PBEsol on rescaled r²SCAN geometries gives AuAl2 in Fm-3m (remark: not checked against measurements) a bulk ballistic G/A along [10-1] (T = 300 K) of 0.717 ×10¹⁵ S/m². PBEsol on rescaled r²SCAN geometries predicts that ScAl in Pm-3m (remark: not checked against measurements) has a bulk ballistic G/A along [1-21] (T = 300 K) of 0.377 ×10¹⁵ S/m².